Simulation summary

Task: estimate the r2SCAN on HSE06 geometries result for V$_{\mathrm{B}}$ in c-BN (0 charge state, S = 3/2, nearly tetrahedral (Td) symmetry).
Answer: total spin population on the B atoms -0.07 electrons and total spin population on the N atoms 3.07 electrons

Task: estimate the PBEsol on HSE06 geometries result for the B$_{\mathrm{Si}}$–N$_{\mathrm{O}}$ pair in α-quartz SiO$_2$ (q = 0, S = 1, approximate C1 symmetry) (remark: the ground state is unsure; HSE06, which gave the structure, may spread the hole too far).
Answer: total spin population on the B atoms -0.01 electrons, total spin population on the N atoms 1.59 electrons, total spin population on the O atoms 0.39 electrons and total spin population on the Si atoms 0.03 electrons